{"compound": "LuCuSn", "space_group": "No. 186", "system": "+1.6% biaxial strain parallel to (10-10), zero out-of-plane strain", "method": "PBE+rVV10L", "calculated energy gap [eV]": 0.00}
{"compound": "SrCa3Zn2N4", "space_group": "No. 38", "system": "+1.5% (001) biaxial strain", "method": "HSE06@PBE", "calculated energy gap [eV]": 1.77}